DFT results

formula & symmetry & system & theory & remark & result & measured \\
\hline
rock-salt LaAs & Fm-3m & -3.6% biaxial strain in the (001) plane, other dimensions held & PBE+D3(BJ) & - & wavenumber of the lowest-lying optical phonon at the Brillouin zone centre (negative if imaginary) 120.4 cm^-1 & - \\
Hg2SeTe & P3m1 & - & PET-OMat-S (machine-learned potential) & - & wavenumber of the lowest-lying optical phonon at the Brillouin zone centre (negative if imaginary) 21.33 cm^-1 & - \\
CdRb4AsP & R3m, no. 160 & - & PET-OMat-S+D3(BJ) (machine-learned potential) & - & wavenumber of the lowest-lying optical phonon at the Brillouin zone centre (negative if imaginary) 30.76 cm^-1 & - \\
2H-CoAgO2 & - & (0001)-plane biaxial strain: +1.5% & DFT-r2SCAN & - & wavenumber of the lowest-lying optical phonon at the Brillouin zone centre (negative if imaginary) 39.16 cm^-1 & - \\
Ti2N2O & Cmc21 & - & DFT-PBEsol & - & wavenumber of the lowest-lying optical phonon at the Brillouin zone centre (negative if imaginary) 106.2 cm^-1; average electronic part of the relative permittivity 6.027; n∞ (orientational average) 2.455 & - \\
CuPt-type In0.5Ga0.5P & - & - & DFT-PBEsol & - & wavenumber of the lowest-lying optical phonon at the Brillouin zone centre (negative if imaginary) 62.98 cm^-1 & - \\
PtCu3 & Pm-3m & - & DFT-PBE & - & wavenumber of the lowest-lying optical phonon at the Brillouin zone centre (negative if imaginary) 134.8 cm^-1 & - \\
Nb2TiC3 & P-3m1 & - & PET-MAD-S 1.6 (machine-learned potential) & - & wavenumber of the lowest-lying optical phonon at the Brillouin zone centre (negative if imaginary) 121.7 cm^-1 & - \\
ReMgAs2 & R3m, no. 160 & - & PET-OMAD-S (machine-learned potential) & - & wavenumber of the lowest-lying optical phonon at the Brillouin zone centre (negative if imaginary) 54.10 cm^-1 & - \\
Tl2Cs2Br3F3 & R3m, no. 160 & - & PET-MAD-S 1.6 (machine-learned potential) & - & wavenumber of the lowest-lying optical phonon at the Brillouin zone centre (negative if imaginary) -37.64 cm^-1 & - \\
YAl3 & Fm-3m & - & SevenNet-0 (machine-learned potential) & - & wavenumber of the lowest-lying optical phonon at the Brillouin zone centre (negative if imaginary) 187.1 cm^-1 & - \\
3R-MoS2 & R3m & at 1 GPa & GFN1-xTB (tight binding) & doubtful: it relaxed to a cell whose proportions differ from the given one's by over 8% & wavenumber of the lowest-lying optical phonon at the Brillouin zone centre (negative if imaginary) 242.3 cm^-1 & - \\
InSbSTe2 & - & two-dimensional crystal & MACE-MPA-0 (machine-learned potential) & - & wavenumber of the lowest-lying optical phonon at the Brillouin zone centre (negative if imaginary) 22.59 cm^-1 & - \\
Bi2Te3 & R-3m & +0.8% biaxial strain in the (0001) plane & GFN1-xTB (tight binding) & - & wavenumber of the lowest-lying optical phonon at the Brillouin zone centre (negative if imaginary) 45.23 cm^-1 & - \\
ZrO2 & P42/nmc & - & SevenNet-l3i5 (machine-learned potential) & - & wavenumber of the lowest-lying optical phonon at the Brillouin zone centre (negative if imaginary) 61.71 cm^-1 & - \\
ordered ZnSe0.5Te0.5 & P3m1, no. 156 & - & RPBE & - & wavenumber of the lowest-lying optical phonon at the Brillouin zone centre (negative if imaginary) 50.63 cm^-1 & - \\
WMo3Se8 & P-6m2 & +1.5% shear strain between [0001] and [11-20] & PBE+D3(BJ) & - & wavenumber of the lowest-lying optical phonon at the Brillouin zone centre (negative if imaginary) 18.30 cm^-1; average electronic part of the relative permittivity 14.02; n∞ (orientational average) 3.744 & - \\
MoIrO5 & Pmma, no. 51 & - & PET-MAD-S 1.6 (machine-learned potential) & - & wavenumber of the lowest-lying optical phonon at the Brillouin zone centre (negative if imaginary) 69.58 cm^-1 & - \\
spinel Y2CdS4 & Fd-3m & at 0.5 GPa & DFT-r2SCAN & - & wavenumber of the lowest-lying optical phonon at the Brillouin zone centre (negative if imaginary) 59.68 cm^-1; average electronic part of the relative permittivity 5.537; n∞ (orientational average) 2.353; birefringence Δn (ne − no) 0.000 & - \\
Pb2NBr & R-3m, no. 166 & - & PET-MAD-S 1.6 (machine-learned potential) & - & wavenumber of the lowest-lying optical phonon at the Brillouin zone centre (negative if imaginary) 52.20 cm^-1 & - \\
Pt2SnS6 & P-31m, no. 162 & - & PBE+D3(BJ) & - & wavenumber of the lowest-lying optical phonon at the Brillouin zone centre (negative if imaginary) 82.17 cm^-1 & - \\
α-quartz SiO2 & P3221, no. 154 & +0.75% [0001] uniaxial strain & DFT-PBEsol & - & wavenumber of the lowest-lying optical phonon at the Brillouin zone centre (negative if imaginary) 119.9 cm^-1; average electronic part of the relative permittivity 2.473 & unstrained SiO2 (α-quartz, P3121): electronic permittivity 2.4 \\
θ-TaN & - & - & DFT-PBEsol & - & wavenumber of the lowest-lying optical phonon at the Brillouin zone centre (negative if imaginary) 532.4 cm^-1 & - \\
TaLi2SbO6 & P4/m, no. 83 & - & PET-OMAD-S (machine-learned potential) & - & wavenumber of the lowest-lying optical phonon at the Brillouin zone centre (negative if imaginary) -179.0 cm^-1 & - \\
Sr2RhO2S2 & I4/mmm & - & MACE-MPA-0 (machine-learned potential) & - & wavenumber of the lowest-lying optical phonon at the Brillouin zone centre (negative if imaginary) -84.09 cm^-1 & - \\
WTa & Cmmm, no. 65 & (001)-plane biaxial strain: -1.2% & DFT-PBEsol & - & wavenumber of the lowest-lying optical phonon at the Brillouin zone centre (negative if imaginary) 135.2 cm^-1 & - \\
ordered SnZr0.5Ti0.5O3 & R3m, no. 160 & - & MACE-MPA-0 (machine-learned potential) & - & wavenumber of the lowest-lying optical phonon at the Brillouin zone centre (negative if imaginary) 42.26 cm^-1 & - \\
Nb2AsP & Cm & - & PET-OMat-S (machine-learned potential) & - & wavenumber of the lowest-lying optical phonon at the Brillouin zone centre (negative if imaginary) 113.8 cm^-1 & - \\
Cu2O & R-3m & - & DFT-PBEsol & - & wavenumber of the lowest-lying optical phonon at the Brillouin zone centre (negative if imaginary) 72.65 cm^-1 & - \\
GaTlF4 & I-4m2, no. 119 & - & DFT-PBEsol & - & wavenumber of the lowest-lying optical phonon at the Brillouin zone centre (negative if imaginary) -31.10 cm^-1 & - \\
Ti2Ag & I4/mmm & +1.5% uniaxial strain along [110] & PET-OMat-S (machine-learned potential) & - & wavenumber of the lowest-lying optical phonon at the Brillouin zone centre (negative if imaginary) 117.9 cm^-1 & - \\
AgRbF3 & Pm-3m, no. 221 & -0.5% [111] uniaxial strain & SevenNet-0 (machine-learned potential) & - & wavenumber of the lowest-lying optical phonon at the Brillouin zone centre (negative if imaginary) 65.82 cm^-1 & - \\